Cu5Al2Si (I4/mmm), (100) surface plane, 9.4 Å slab by HSE => electron work function 4.52 eV
InGa3P2As2 (Amm2), S_As, substituted fraction x = 1/8 by r²SCAN => substitutional energy 0.37 eV
RbGeVCl6 (P312) by LDA => maximum site-projected spin moment 2.009 μ_B
Sr2CuGe2O7 (P-42_1m) by HSE => total magnetic moment per atom 0.08 μB per atom
Ba2SrIn (P4/mmm), Sn_In, with 25% tin by LDA => density of states N(E) averaged over approximately EF ± 0.4 eV 1.171 states/eV per atom
Ru2CuO6 (P4_2/mnm), (100) surface plane, 4.5 Å slab by r²SCAN => mean nearest-neighbor separation 1.848 Å, distance between the top and bottom atomic planes of the slab 4.258 Å, shortest interatomic contact 1.787 Å
Hf3Ta4NbC8 (Cm), N_C (site 2 of 8), substituted fraction x = 1/24 by GGA-PBEsol => density of states N(E) averaged over approximately EF ± 0.4 eV 0.282 states/eV per atom
ruthenium monoboride (Immm) by LDA => density of states N(E) averaged over approximately EF ± 0.2 eV 0.310 states/eV per atom, average band velocity magnitude at EF 6.147 10⁵ m/s